[r2SCAN] α-alumina (No. 167), O vacancy defect next to Y on the Al site: minimum computed energy of the pair at 3.22 Å relative to the pair at its shortest separation (total charge +2) = 0.98 eV, minimum computed energy of the pair at 3.43 Å relative to the pair at its shortest separation (total charge +2) = 1.09 eV, minimum computed energy of the pair at 3.56 Å relative to the pair at its shortest separation (total charge +2) = 0.90 eV, minimum computed energy of the pair at 3.86 Å relative to the pair at its shortest separation (total charge +2) = 0.74 eV, minimum computed energy of the pair at 4.16 Å relative to the pair at its shortest separation (total charge +2) = 0.27 eV, minimum computed energy of the pair at 4.33 Å relative to the pair at its shortest separation (total charge +2) = 0.67 eV
[r2SCAN] wurtzite AlN (P63mc), Sc on Al's site next to Si on Al's site: minimum computed energy of the pair at 4.37 Å relative to the pair at its shortest separation (total charge +1) = 0.10 eV
[r2SCAN] monoclinic hafnium oxide, Sr on the Hf site next to C on the O site: minimum computed energy of the pair at 3.84 Å relative to the pair at its shortest separation (total charge -4) = -1.07 eV, minimum computed energy of the pair at 4.02 Å relative to the pair at its shortest separation (total charge -4) = -0.90 eV, minimum computed energy of the pair at 4.24 Å relative to the pair at its shortest separation (total charge -4) = -0.88 eV, minimum computed energy of the pair at 4.36 Å relative to the pair at its shortest separation (total charge -4) = -0.96 eV, minimum computed energy of the pair at 4.45 Å relative to the pair at its shortest separation (total charge -4) = -0.86 eV, minimum computed energy of the pair at 4.49 Å relative to the pair at its shortest separation (total charge -4) = -0.61 eV
[r2SCAN] diamond-cubic Ge (Fd-3m), In on Ge's site next to In on Ge's site: minimum computed energy of the pair at 4.01 Å relative to the pair at its shortest separation (total charge -2) = -0.45 eV, minimum computed energy of the pair at 4.71 Å relative to the pair at its shortest separation (total charge -2) = -0.57 eV, minimum computed energy of the pair at 5.68 Å relative to the pair at its shortest separation (total charge -2) = -0.56 eV
[r2SCAN] β-silicon nitride (No. 176), Mg on the Si site next to B on the Si site: minimum computed energy of the pair at 3.89 Å relative to the pair at its shortest separation (total charge -3) = -0.12 eV
[r2SCAN] cubic indium oxide, Zr on the In site next to F on the O site: minimum computed energy of the pair at 3.83 Å relative to the pair at its shortest separation (total charge +2) = -0.11 eV, minimum computed energy of the pair at 4.03 Å relative to the pair at its shortest separation (total charge +2) = -0.18 eV, minimum computed energy of the pair at 4.28 Å relative to the pair at its shortest separation (total charge +2) = -0.20 eV, minimum computed energy of the pair at 4.3 Å relative to the pair at its shortest separation (total charge +2) = -0.20 eV, minimum computed energy of the pair at 4.31 Å relative to the pair at its shortest separation (total charge +2) = -0.14 eV, minimum computed energy of the pair at 4.34 Å relative to the pair at its shortest separation (total charge +2) = -0.13 eV
[r2SCAN] 3C-silicon carbide (No. 216), B on the Si site next to Al on the Si site: minimum computed energy of the pair at 4.36 Å relative to the pair at its shortest separation (total charge -2) = -0.16 eV
[r2SCAN] zinc-blende indium phosphide (No. 216), Sn on the In site next to Sn on the In site: minimum computed energy of the pair at 5.91 Å relative to the pair at its shortest separation (total charge +2) = -0.09 eV